First-principles data

HSE06 ΔSCF on r2SCAN geometries gives a Zn atom (with a share of the trapped electrons; neighbours O at 1.97, 2.00 and 2.00 Å; nearest metal Zn at 2.35 Å; 4.81 Å from the defect) at interstitial H (charge -1; as a hydroxyl; nearest metals Zn at 2.4 Å, Zn at 2.5 Å, Zn at 2.6 Å, Zn at 2.6 Å and Zn at 2.8 Å) in amorphous Ga-Zn oxide (Ga:Zn = 1:5) (remark: not checked against measurements; a learned potential made the glass; it may ionize in a larger cell; metals trap two of the electrons, and in HSE06 such forms are almost never as stable as charge +1; includes a lasting rearrangement of the glass; without the cell's charged background, about 0.2 eV higher per unit of positive charge) a XPS chemical shift ΔE_b of the Zn 2p level relative to its mean in the defect-free film of -0.42 eV.
HSE06 ΔSCF on r2SCAN geometries gives a Zn atom (neighbours O at 1.90, 1.94, 1.96 and 2.00 Å; nearest metal Ga at 2.88 Å) in a-In–Ga–Zn–O with cation ratio In:Ga:Zn = 1:4:1 (pristine, quenched model 6) (remark: not checked against measurements; a learned potential made the glass) a XPS chemical shift ΔE_b of the Zn 2p level relative to its mean in the defect-free film of -0.07 eV.